Calculated properties

[r2SCAN meta-GGA] YSc4Al2 (R-3m) (remark: metallic, and in good metals electrons carry most of the heat): K/G = 1.63, speed of longitudinal sound waves = 5.94 km/s, transverse acoustic velocity = 3.45 km/s, mean sound velocity v_m = 3.83 km/s, T_D = 402 K, lower limit of lattice thermal conductivity = 0.89 W m⁻¹ K⁻¹